Simulation summary

1. Sn4GeS4Se (Cm): PBEsol unit cell dimension a 6.984 Å, b lattice parameter 4.030 Å, c-axis lattice parameter 16.72 Å
2. Zr7TiN8 (P4/mmm): r2SCAN+rVV10 density of states within about 0.4 eV of the Fermi energy 0.334 states/eV per atom
3. Ca₂SbAt (No. 166), neutral vacant At site, supercell size: 28 atoms: mBEEF total spin moment m_s of the cell 1 μ_B, maximum spin magnetic moment on a single atom 0.015 μ_B
4. TaNb2C2 (R-3m), (11-20) surface, 4.7 Å film: PBEsol density of states within about 0.2 eV of the Fermi energy 0.789 states/eV per atom
5. Ti₃N (No. 167): r2SCAN formation energy per atom -1.08 eV per atom
6. InGa₄AlAs₅N (No. 143): PET-MAD-S 1.6 (machine-learned potential) bulk modulus B 74 GPa
7. CaAl₂Si₂ (No. 194): r2SCAN density of states within about 0.4 eV of the Fermi energy 0.145 states/eV per atom
8. TiGe, (001) thin film, around 9 angstroms thick, outermost titanium swapped out for hafnium: PBEsol average distance from each atom to its closest neighbor 2.578 Å, vertical height h between the lowest and highest atoms 7.839 Å, distance from a substituent to the closest unsubstituted atom of the slab 2.616 Å
9. Ta2GeO6 (Cc), Se substituting for O (site 4 of 6), 1 in 24: PBEsol theoretical widest band gap in the vicinity of the Fermi level 1.863 eV, theoretical energy gap between occupied and unoccupied states 1.863 eV
10. Pt₃In (No. 12), Pb-on-In substitution, on 1 of 8 sublattice sites: r2SCAN density of states within about 0.4 eV of the Fermi energy 0.603 states/eV per atom
11. Ba₃Au₂Zn₂P₄ (No. 164), neutral vacant Ba site (next to 6 Au and 6 P), supercell size: 33 atoms: r2SCAN mean outward displacement of first-shell atoms from the defect site 0.001 Å, maximum host-atom displacement 0.059 Å
12. VGa₃ (No. 139), (1 0 0)-oriented surface, 9.2 Å thin film: LDA theoretical energy band gap 0.00 eV
13. ordered Mg₀.₂Cd₀.₈Se₀.₂Te₀.₈ (No. 8), (0 1 0)-oriented surface, 4.5 Å thin film: r2SCAN electron affinity 3.29 eV
14. alpha-TeO2 (P41212), Ag substituting for Te, 1 in 16: r2SCAN substitutional energy 4.45 eV
15. Cs₂PdHgCl₆ (No. 139), Ba-on-Cs substitution, on 1 of 6 sublattice sites: r2SCAN (remark: doubtful: the result may have an error that comes from the set-up or the analysis) avg. dopant–NN distance (12 neighbors) 3.601 Å
16. MgLaPt₄Al₂ (No. 166), Si-on-Al substitution, on 1 of 8 sublattice sites: r2SCAN density of states within about 0.4 eV of the Fermi energy 0.345 states/eV per atom
17. orthorhombic palladium monosilicide, Pt-on-Pd substitution, on 1 of 16 sublattice sites: PBEsol substitutional energy -0.28 eV
18. LaCuO₃ (No. 14), neutral vacant Cu site, supercell size: 40 atoms: PBEsol total spin moment m_s of the cell 3 μ_B, maximum spin magnetic moment on a single atom 0.644 μ_B
19. CsCdAs (No. 129), (1 0 0)-oriented surface, 6.9 Å thin film: HSE06 surface formation energy 0.35 J m-2
20. ordered Mg₂PdGa₀.₅Al₀.₅ (No. 187), Pt-on-Pd substitution (next to 3 Al and 8 Mg), on 1 of 8 sublattice sites: SevenNet-0 (machine-learned potential) substitutional energy -0.84 eV
21. wolframite-type nickel(II) molybdate, Li-on-Ni substitution, on 1 of 4 sublattice sites: PBEsol (remark: not the ground state) total spin moment m_s of the cell 5 μ_B, maximum spin magnetic moment on a single atom 1.232 μ_B
22. ordered AgIn₀.₅Ga₀.₅Se₀.₅Te₁.₅ (No. 1): r2SCAN mean interatomic distance between indium and its 4 nearest neighbouring atoms 2.766 Å
23. ordered In₀.₂₅Ga₀.₇₅Se₀.₇₅S₀.₂₅ (No. 6): rev-vdW-DF2 mean atomic volume 25.3 Å3/atom
24. HfSeH₂ (No. 166): HSE06+D3 theoretical direct band gap 1.554 eV, directionally averaged hole effective mass (harmonic mean) 0.533 m_0